Simulation summary

Q: What does r²SCAN give for Hg2Cd4SeTe5 [P3m1]?
A: The volume per atom is 34.2 Å^3/atom.

Task: estimate the r²SCAN result for ordered Ta₀.₂₅Nb₀.₇₅As₀.₅P₀.₅ [Cm].
Answer: volume per atom 16.7 Å^3/atom

Task: estimate the r²SCAN result for Cd4Hg2S3TeSe2 [Cm].
Answer: volume per atom 28.2 Å^3/atom

Task: estimate the GGA-PBEsol result for ordered Ta₀.₅Nb₀.₅C [P6̄m2].
Answer: volume per atom 12.9 Å^3/atom

Task: estimate the MACE-MPA-0 (machine-learned potential) result for Mg4STe3 [R3m].
Answer: volume per atom 31.4 Å^3/atom

Q: What does LDA give for AlBGa₂Sb₄ [P3m1]?
A: The volume per atom is 25.3 Å^3/atom.

Task: estimate the r2SCAN+SOC result for ordered In₀.₇₅Al₀.₂₅P [Pmm2].
Answer: volume per atom 24.3 Å^3/atom

Q: What does HSE06+D3 give for Br₂HfSe₂ [C2/m]?
A: The volume per atom is 27.9 Å^3/atom.